Simulation summary

Ba3Ta2O8 [R-3m] was studied in r²SCAN, where its volumetric mass density equals 6.59 g/cc, its energy above the convex hull of competing phases equals 51 meV per atom and its atomisation energy per atom equals 6.68 eV/atom. HoAlGe [Cmcm, no. 63] was studied in rev-vdW-DF2, where its volumetric mass density equals 7.37 g/cc, its energy above the convex hull of competing phases equals -32 meV per atom and its DOS at E$_F$ equals 0.27 per eV per atom. Within r²SCAN, CdMoN2 [P63/mmc] is found to have a volumetric mass density of 8.72 g/cc, an energy above the convex hull of competing phases of 155 meV per atom, an atomisation energy per atom of 4.24 eV/atom and a DOS at E$_F$ of 0.09 per eV per atom. Within r²SCAN, Na$_3$GeTaSi$_3$O$_{12}$ [Cc, no. 9] is found to have a volumetric mass density of 4.09 g/cc, an energy above the convex hull of competing phases of 39 meV per atom and an atomisation energy per atom of 5.81 eV/atom. Within r2SCAN+U, delafossite CuFeO2 [R-3m] is found to have a volumetric mass density of 5.48 g/cc and an energy above the convex hull of competing phases of 7 meV per atom. Experimentally, it has a density of 5.52 g/cm³ (delafossite, calculated from cell of artificial material, X-ray density). LaIr$_2$Ge$_2$ [P4/nmm, no. 129] was studied in r²SCAN, where its volumetric mass density equals 11.87 g/cc, its energy above the convex hull of competing phases equals -62 meV per atom, its atomisation energy per atom equals 6.05 eV/atom and its DOS at E$_F$ equals 0.52 per eV per atom. Gd2ZrO5 [Cmcm] was studied in r²SCAN, where its volumetric mass density equals 6.23 g/cc, its energy above the convex hull of competing phases equals 54 meV per atom and its atomisation energy per atom equals 7.20 eV/atom. La$_4$Mg [I4/m, no. 87] was studied in r²SCAN, where its volumetric mass density equals 5.64 g/cc, its energy above the convex hull of competing phases equals 38 meV per atom, its atomisation energy per atom equals 3.51 eV/atom and its DOS at E$_F$ equals 1.23 per eV per atom. Ga$_2$AlN$_3$ [Imm2, no. 44] was studied in r2SCAN+rVV10, where its volumetric mass density equals 5.24 g/cc, its energy above the convex hull of competing phases equals 12 meV per atom and its atomisation energy per atom equals 5.04 eV/atom. Within r2SCAN+rVV10, LaTh [P4/mmm, no. 123] is found to have a volumetric mass density of 9.41 g/cc, an energy above the convex hull of competing phases of 63 meV per atom, an atomisation energy per atom of 5.23 eV/atom and a DOS at E$_F$ of 1.57 per eV per atom. Tm$_3$Pd$_4$Ge$_4$ [Immm, no. 71] was studied in r²SCAN, where its volumetric mass density equals 10.19 g/cc, its energy above the convex hull of competing phases equals -11 meV per atom and its DOS at E$_F$ equals 0.55 per eV per atom. CuGeAsTe [R3m] was studied in HSE06, where its volumetric mass density equals 5.71 g/cc and its energy above the convex hull of competing phases equals 57 meV per atom. Within r²SCAN, SmBS$_3$ [Pna2$_1$, no. 33] is found to have a volumetric mass density of 4.29 g/cc and an energy above the convex hull of competing phases of -11 meV per atom. D019 Ti3In [P63/mmc] was studied in PBEsol, where its volumetric mass density equals 6.15 g/cc, its energy above the convex hull of competing phases equals -26 meV per atom and its DOS at E$_F$ equals 0.76 per eV per atom. Within r²SCAN, Mg$_2$TiIn$_4$ [Cmmm, no. 65] is found to have a volumetric mass density of 5.98 g/cc, an energy above the convex hull of competing phases of 63 meV per atom, an atomisation energy per atom of 2.66 eV/atom and a DOS at E$_F$ of 0.49 per eV per atom. MgZn2N2 [P-3m1] was studied in rev-vdW-DF2, where its volumetric mass density equals 5.51 g/cc and its energy above the convex hull of competing phases equals 40 meV per atom.